{"compound": "ZrBi2F11", "space_group": "Ibam", "method": "r2SCAN", "unscreened Drude ħω_p [eV]": 1.51, "minimum unscreened plasma energy over polarizations [eV]": 0.31, "energy of the lowest plasmon mode [eV]": 1.76, "width of the transparent region above the plasmon frequency [eV]": 1.91, "solar absorptance of an opaque sample [%]": 81, "visible light transmittance of a 10 nm film [%]": 95}
{"compound": "Zn3AgRh2", "space_group": "P4/mmm", "method": "r2SCAN", "unscreened Drude ħω_p [eV]": 5.32, "minimum unscreened plasma energy over polarizations [eV]": 4.62, "energy of the lowest plasmon mode [eV]": 12.40, "−ε′/ε″ (633 nm)": 0.21, "solar absorptance of an opaque sample [%]": 40, "visible light transmittance of a 10 nm film [%]": 26}
{"compound": "In4Ag3PtBa2", "space_group": "P-4m2", "method": "r2SCAN", "unscreened Drude ħω_p [eV]": 4.45, "minimum unscreened plasma energy over polarizations [eV]": 3.39, "energy of the lowest plasmon mode [eV]": 9.53, "−ε′/ε″ (633 nm)": 0.98, "solar absorptance of an opaque sample [%]": 33, "visible light transmittance of a 10 nm film [%]": 38}
{"compound": "V2WRu3", "space_group": "P4/mmm", "method": "r2SCAN", "unscreened Drude ħω_p [eV]": 4.72, "minimum unscreened plasma energy over polarizations [eV]": 2.52, "energy of the lowest plasmon mode [eV]": 10.79, "solar absorptance of an opaque sample [%]": 35, "visible light transmittance of a 10 nm film [%]": 10, "spectral width of the hyperbolic regime [eV]": 0.00}